DFT results

formula	system	functional	remark	smallest-magnitude principal value of the ²⁹Si hyperfine tensor [MHz]	²⁹Si hyperfine parameter A2 (principal values ordered by magnitude) [MHz]	largest-magnitude principal value of the ²⁹Si hyperfine tensor [MHz]
Si-I	Pt–B defect pair (Pt_Si–B_Si), charge 0, spin 1/2, about C3v symmetry, nucleus: Si with 4 Si at 2.35 to 2.38 Å, 7.83 Å from the atom with the most spin, mean of 3 alike	HSE06	the isotropic part lacks core polarization	-3.41	-3.61	-7.36